{"formula": "trigonal NaCu₃SSe", "sg": "P3m1", "xc": "PBEsol", "average volume per atom [Å³ per atom]": 21.0}